First-principles data

Ag8Cu8PO11 (C222) | r2SCAN meta-GGA | lattice parameter a: 8.471 Å | b-axis lattice constant: 10.82 Å | c-axis lattice parameter: 8.356 Å
PtRhRu3 (P3m1), rhodium-site palladium (Pd(Rh)) (next to 6 Rh and 6 Ru), 25% Pd substitution | r2SCAN meta-GGA | lattice parameter a: 2.721 Å | c-axis lattice parameter: 21.81 Å | average of the 12 shortest interatomic distances from the doping site: 2.743 Å | volumetric strain based on volume per atom: 0.449 %
Bi2OS2 (P4/nmm), sulfur-site phosphorus (P(S)) (1-fold site), 25% P substitution | rVV10 | lattice parameter a: 3.988 Å | c-axis lattice parameter: 14.55 Å | mean nearest-neighbor distance dNN of the dopant site: 2.644 Å | volumetric strain based on volume per atom: 1.695 %
D03 GaFe3, iron-site titanium (Ti(Fe)) (next to 4 Fe and 4 Ga), 1-in-24 replacement | DFT (PBEsol) | lattice parameter a: 5.688 Å | average of the 8 shortest interatomic distances from the doping site: 2.528 Å | volumetric strain based on volume per atom: 1.141 %